protolytic elimination of C2H6 from Al(C2H5)F2 + HF to form AlF3 in the gas phase by transition-state theory with Eckart tunneling on ωB97M-V//ωB97X-D3(BJ) (remark: this method missed its lab check on rates; overstated, as the saddle lies below the reactants) → log10 P_rxn (per collision, T = 100 °C, high-pressure limit) -1.4, log10 P_rxn (per collision, T = 200 °C, high-pressure limit) -2.0, log10 P_rxn (per collision, T = 300 °C, high-pressure limit) -2.3, log10 P_rxn (per collision, T = 400 °C, high-pressure limit) -2.5
α-cristobalite SiO2(101) with 4.9 single silanols per nm², F atom (in a molecule with no bond to the surface; bonded to I; F-I 1.89 Å; one of 4 alike) of intact adsorbed IF5, coverage 0.61 per nm² by PBEsol ΔSCF on r2SCAN+rVV10 geometries (remark: not checked against measurements) → E_B(F 1s) minus E_B of F bonded to I in gaseous IF5 (F–I 1.89 Å) -1.26 eV
H_i near the SiO2/Si0.5Ge0.5(001) interface, Si0.5Ge0.5 strained to Si, 0.9 Å into the amorphous SiO2 from interface 2, bonded to 1 O at charge +1, bonded to 1 Si at charge -1, Fermi level at the VBM of Si0.5Ge0.5, against H2 molecules by DFT-r2SCAN (remark: one site in one model; its rebonding leaves an atom further out short of a bond; not checked against measurements) → formation energy of the defect with charge q = 0 1.16 eV
4H-CSi, beryllium–oxygen defect pair (Be_{Si}–O_{C}), in its lowest form at each charge by DFT-r2SCAN (remark: not checked against measurements) → defect relaxation volume for q = 0 -2.7 Å³, formation energy sensitivity to equibiaxial tensile strain in the (001) plane for the defect with charge 0, ∂E_form/∂ε 38 meV/%, strain sensitivity of the defect formation energy under [100] uniaxial tensile stress, signed minimum over orientations (q = 0) -7 meV/%, strain derivative of the defect formation energy for uniaxial stress along [100] (tensile strain positive), charge state 0, maximum over defect orientations 60 meV/%
MgZnO2 (Pmc2₁) with 3.12% Nb on the Zn site, 6.6×10²⁰ Nb atoms/cm³, ordered alloy, periodic array of neutral dopants, at the undoped r2SCAN lattice, no spin-orbit coupling by TASK on r2SCAN geometries (remark: not checked against measurements) → doping-induced shift of the lowest level of the split valence band edge (majority spin) -0.078 eV, majority-spin spectral weight of the lowest VBM sublevel 34 %, ΔE_VBM (doped − undoped, 2nd-lowest sublevel, maj. spin) 0.035 eV, majority-spin spectral weight carried by the second-lowest level arising from the splitting of the valence band maximum (VBM) 56 %
isolated manganese adatom on TiN(111) with NH groups filling all nitrogen sites of the next growth layer by rev-vdW-DF2 (remark: the same calculation in r2SCAN+rVV10 missed its lab check on metal adatoms; functionals disagree on its spin; an idealized termination) → adsorption energy referenced to the isolated gas-phase atom (negative if bound) -2.292 eV
fluorinated rutile SnO2(110) (4.7 nm⁻² terminal F, 4.7 nm⁻² bridging F), etch step *SnF2 + HCl(g) → *SnF2-Cl + H (on 1 O) (HCl splitting its H-Cl bond), at a site with one Sn that starts bonded to O at 2.02, O at 2.02, O at 2.03, O at 2.03, F at 2.08 and F at 2.08 Å, 1.29 nm² cell by transition-state theory on HSE06-D3(BJ)//r2SCAN+rVV10 (remark: not checked against measurements; sensitive to the slab's thickness) → log10 of the reaction rate per free site in s⁻¹ from the gas phase at 1 Torr and 25 °C -15.8, log10 of the reaction rate per free site in s⁻¹ from the gas phase at 1 Torr and 250 °C -8.1, log10 of the reaction rate per free site in s⁻¹ from the gas phase at 1 Torr and 600 °C -3.9
Ru(0001), with a quarter layer of O in hcp hollows (2×2), O atom (in C13H17HfO; bonded to C and Hf) of reacted Hf(MeCp)2Me(OMe) (split into C13H17HfO (on O) and CH3 (on Ru)), coverage 0.57 per nm² by RPBE ΔSCF on r2SCAN+rVV10 geometries (remark: not checked against measurements; other products may be lower) → core-level O 1s binding-energy shift (relative to O bonded to C and Hf in gaseous Hf(MeCp)2Me(OMe), after adding the adsorbate-free surface's work function) -0.38 eV